InGa2Al2Sb5 (indium gallium aluminum antimonide) in R3m
functional: PBEsol
lowest optical phonon at the zone centre (negative if imaginary): 27.23 cm⁻¹

NbSn3S8 (niobium tin sulfide) in P-3m1
functional: vdW-DF-C09
lowest optical phonon at the zone centre (negative if imaginary): -72.44 cm⁻¹

NaTh3 in Pm-3m
functional: PBEsol
lowest optical phonon at the zone centre (negative if imaginary): 65.12 cm⁻¹

CoAgAl2 intermetallic in P4/mmm
functional: PBE
lowest optical phonon at the zone centre (negative if imaginary): 80.88 cm⁻¹

Fe2PtPd in Pmmm
functional: PET-OMat-S (machine-learned potential)
lowest optical phonon at the zone centre (negative if imaginary): 102.9 cm⁻¹

Sr2HfTiO6 in I4/m
functional: PBE
remark: doubtful
lowest optical phonon at the zone centre (negative if imaginary): -36.06 cm⁻¹

TiPtSi2 in Pmn21
functional: PET-MAD-S 1.6 (machine-learned potential)
lowest optical phonon at the zone centre (negative if imaginary): 95.79 cm⁻¹

HfTiGe2Si2 in C2
functional: PET-OMat-S (machine-learned potential)
lowest optical phonon at the zone centre (negative if imaginary): 105.5 cm⁻¹

WSiC2 in R3m
functional: PBEsol
lowest optical phonon at the zone centre (negative if imaginary): 133.2 cm⁻¹

TiV3Al2C2 (titanium vanadium aluminum carbide) in P3m1
functional: PET-OMat-S (machine-learned potential)
lowest optical phonon at the zone centre (negative if imaginary): 100.8 cm⁻¹

BiSbSeTe2 in R3m
functional: PET-OMat-S+D3(BJ) (machine-learned potential)
lowest optical phonon at the zone centre (negative if imaginary): 46.14 cm⁻¹

ZnSiN2 in P3m1
functional: PBEsol
lowest optical phonon at the zone centre (negative if imaginary): 162.7 cm⁻¹

CdZn4S4Te in R3m
functional: MACE-MPA-0 (machine-learned potential)
lowest optical phonon at the zone centre (negative if imaginary): 30.55 cm⁻¹

NiCu2Al intermetallic in R-3m
functional: MACE-MPA-0 (machine-learned potential)
lowest optical phonon at the zone centre (negative if imaginary): 92.47 cm⁻¹

PaSb2 in P4/nmm
functional: PBEsol
lowest optical phonon at the zone centre (negative if imaginary): 55.55 cm⁻¹

CoNiAlAs in Pmc21
functional: MACE-MPA-0 (machine-learned potential)
lowest optical phonon at the zone centre (negative if imaginary): 119.0 cm⁻¹